DFT results

HSE12 run on SrAuCuGe2 (I-4m2), +1.5% biaxial strain in the (001) plane finished: lowest Γ-point phonon frequency excluding acoustic modes (imaginary reported as negative) = 37.64 cm^-1
DFT-PBEsol run on zinc-blende CdSe (F-43m), -3% uniaxial strain along [110] finished: lowest Γ-point phonon frequency excluding acoustic modes (imaginary reported as negative) = 166.8 cm^-1
DFT-PBEsol run on CaVPt2Sn (I-4m2) finished: lowest Γ-point phonon frequency excluding acoustic modes (imaginary reported as negative) = 81.18 cm^-1
DFT-PBEsol run on NaZn2GaO4 (No. 121) finished: lowest Γ-point phonon frequency excluding acoustic modes (imaginary reported as negative) = 138.1 cm^-1, average high-frequency dielectric constant = 4.042, directionally averaged long-wavelength refractive index = 2.010, signed birefringence (nε − nω) = 0.008
DFT-PBEsol run on Fr2AuCl5 (P4/mmm) finished: lowest Γ-point phonon frequency excluding acoustic modes (imaginary reported as negative) = 35.94 cm^-1
DFT-r2SCAN run on MgC2 (No. 136), -0.8% biaxial strain parallel to (110) finished: lowest Γ-point phonon frequency excluding acoustic modes (imaginary reported as negative) = -119.7 cm^-1, average high-frequency dielectric constant = 3.933, directionally averaged long-wavelength refractive index = 1.983
MACE-MPA-0 (machine-learned potential) run on Nb4Ta3Mo2 (No. 164) finished: lowest Γ-point phonon frequency excluding acoustic modes (imaginary reported as negative) = 83.01 cm^-1
PET-OMat-S (machine-learned potential) run on MgScInSi (No. 47) finished: lowest Γ-point phonon frequency excluding acoustic modes (imaginary reported as negative) = 128.2 cm^-1
DFT-PBEsol run on Ti4NbCo3 (No. 123) finished: lowest Γ-point phonon frequency excluding acoustic modes (imaginary reported as negative) = 77.90 cm^-1
PET-MAD-S 1.6 (machine-learned potential) run on Au2CuPd2Sn (No. 160) finished: lowest Γ-point phonon frequency excluding acoustic modes (imaginary reported as negative) = 54.69 cm^-1
MACE-MPA-0+D3(BJ) (machine-learned potential) run on GaCl (No. 12) (remark: doubtful: it relaxed to a cell whose proportions differ from the given one's by over 8%) finished: lowest Γ-point phonon frequency excluding acoustic modes (imaginary reported as negative) = 74.80 cm^-1
DFT-r2SCAN run on cubic Cu3N, +1.5% biaxial strain parallel to (001) finished: lowest Γ-point phonon frequency excluding acoustic modes (imaginary reported as negative) = 90.37 cm^-1
SevenNet-0 (machine-learned potential) run on SnSbO2I (No. 107) finished: lowest Γ-point phonon frequency excluding acoustic modes (imaginary reported as negative) = 21.30 cm^-1
DFT-r2SCAN run on RbLi2InBr5Cl (P1), at 4 GPa finished: lowest Γ-point phonon frequency excluding acoustic modes (imaginary reported as negative) = 44.67 cm^-1, average high-frequency dielectric constant = 3.151, directionally averaged long-wavelength refractive index = 1.775
DFT-PBEsol run on V2Ir3Si (No. 123) finished: lowest Γ-point phonon frequency excluding acoustic modes (imaginary reported as negative) = 68.38 cm^-1
DFT-r2SCAN run on YNiB2 (No. 38), under 2 GPa pressure finished: lowest Γ-point phonon frequency excluding acoustic modes (imaginary reported as negative) = 149.2 cm^-1